* Cs2VBr6 (I4/mmm): r2SCAN+U+rVV10 enthalpy of formation -1.5 eV per atom
* Li11Co7Mn2O20 (P-1): r2SCAN+U enthalpy of formation -1.8 eV per atom
* LaOs3BeB (P63/mmc, no. 194): r2SCAN enthalpy of formation -0.1 eV per atom
* PtS (P42/mmc): r2SCAN+D4 enthalpy of formation -0.5 eV per atom [measured: formation enthalpy -81.6 kJ/mol, or -0.423 eV/atom (cooperite)]
* BaSrHg2O4 (R-3m): HSEsol enthalpy of formation -1.7 eV per atom
* half-Heusler LiZnAs (F-43m): r2SCANh enthalpy of formation -0.7 eV per atom
* TlGa4P5 (I-4, no. 82): r2SCAN+rVV10 enthalpy of formation -0.4 eV per atom
* MnSO4·H2O (C2/c): r2SCAN+U+rVV10 enthalpy of formation -1.6 eV per atom [measured: formation enthalpy -1375 kJ/mol for MnSO4(H2O)1, or -1.583 eV/atom (szmikite, 298.15 K)]
* Cs3ICl2 (P4/mmm): r2SCAN+rVV10 enthalpy of formation -2.1 eV per atom
* RbTcF5 (P4/mmm, no. 123): HSE06+D3 enthalpy of formation -2.6 eV per atom
* MgFe3C (R-3m, no. 166): r2SCAN enthalpy of formation 0.1 eV per atom
* cadmium telluromolybdate (P-421m, no. 113): r2SCAN+rVV10 enthalpy of formation -1.7 eV per atom